With r2SCAN+U+rVV10, we obtain for SrCrO2 [No. 63] a largest atom-resolved magnetic moment of 2.65 μB, a volume magnetization μ0M of 0.00 T and a min(E_non-FM) − EFM of -439 meV per magnetic atom.